Computed values

We ran r2SCAN on the wurtzite-stannite MnCu$_{2}$GeS$_{4}$(010) surface (terminated by 2 S over 2 Cu, from the bulk band edges) and found that its electron affinity χ is 4.13 eV.
When the AuLi$_{3}$S$_{2}$(011) surface [Ibam, #72] (terminated by half a plane of Li over S, from the bulk band edges) is calculated with HSE06, the electron affinity χ is 2.74 eV.
We ran r2SCAN on the ZnSiAsP(110) surface [I2$_{1}$2$_{1}$2$_{1}$, #24] (terminated by ZnSiP$_{2}$ over ZnSiAs$_{2}$, from the bulk band edges) and found that its electron affinity χ is 4.01 eV.
When the ZrBa$_{4}$O$_{6}$(10$\bar{1}$1) surface [R$\bar{3}$c, #167] (terminated by Ba over O, from the bulk band edges) is calculated with r2SCAN, the electron affinity χ is 0.39 eV.